compound & system & method & ionization potential (IP) [eV] \\
\hline
lonsdaleite (C) & (0001)-oriented surface, d$_{slab}$ = 10.4 Å, hydrogen termination & HSE06@PBE & 3.81 \\